Within r²SCAN, trititanium aluminide (Ti3Al) (I4/mmm, no. 139) is found to have a density of 4.255 g/cm^3, an average nearest-neighbour interatomic distance of 2.799 Å, a unit-cell edge length a of 3.959 Å, a cell parameter along the c axis of 8.495 Å and a minimum distance from Al to any other atom of 2.799 Å. Measurements on Ti3Al (P63/mmc) find a density of 4.3 g/cm³ (stoichiometric binary).